formula, space group, case, theory, remark, result, lab value
β-W, -, -2% uniaxial strain along [111], DFT (r2SCAN), -, lattice constant a 5.051 Å; density 18.96 g/cm³; mean distance to the nearest neighbour 2.594 Å; shortest distance from W to its first shell of neighbours 2.526 Å; longest distance from W to its first shell of neighbours 3.114 Å; mean transverse strain 0.723 %, "unstrained W (β (A15), Pm-3n): density = 19 g/cm³; unstrained W (β, complex cubic, Pm-3n): a = 5.051 Å (291 K)"
LuHI2, P63/mmc, on the lattice of LaHI2, r²SCAN-L, -, mean electron effective mass 0.74 electron masses, -
NaBiSn2O6, P4/mmm, -, SevenNet-l3i5+D3(BJ) (machine-learned potential), without LO-TO splitting, highest zone-center phonon frequency 765 cm⁻¹, -
perovskite KZnF3, -, +1.2% biaxial strain in the (110) plane, WC, -, mean electron effective mass 0.44 electron masses, -
Al2B2N3As, P3m1, on the lattice of Ga2B2N3As, r²SCAN+rVV10, -, mean distance to the nearest neighbour 1.833 Å; mean distance from the Al site to its first shell of neighbours 2.435 Å, -
CuGeSiP3, P1, Cm order with 71% unlike pairs, DFT (r2SCAN), -, calculated band gap 0.00 eV, -
RbTmSe2, R-3m, -, SevenNet-l3i5 (machine-learned potential), -, formation energy -1.73 eV per atom, -
LaCoGa2, Cmcm, -, PET-OMat-S (machine-learned potential), -, formation energy -0.49 eV per atom, -
Ru3Al2Si, Cmmm, -, SCAN+rVV10, -, volume 12.6 Å³ per atom, -
Ag5Pd3Al, Imm2, +1.2% biaxial strain in the (010) plane, DFT (PBEsol), -, volume 15.8 Å³ per atom, -
Ni6InGaN, P4/nmm, -, PBEsol+DMFT, -, largest lasting moment of a d shell in the paramagnet 0.075 μB; largest instantaneous moment of a d shell 1.044 μB; mass enhancement of the quasiparticles 1.436, -
YTaIr2Sb2, Pmn21, -, BLYP, -, hole mass (harmonic mean over directions) 0.482 m_e, -
Pb2Zn2SnSe5, R3m, on the lattice of Pb2Cd2SnSe5, DFT (PBEsol), -, mean distance to the nearest neighbour 2.787 Å; mean distance from the Zn site to its 6 nearest neighbours 2.806 Å, -
Gd2AgZn, P4/mmm, +1% biaxial strain in the (001) plane, hybrid DFT (HSE06), -, net magnetic moment 3.82 μB per atom, -
B2 MnRh, -, spins 120° spiral, DFT (PBEsol), -, net magnetic moment 0.00 μB per atom, -
Mg5Se4Te, R3m, -, DFT (PBEsol), -, formation energy -1.12 eV per atom, -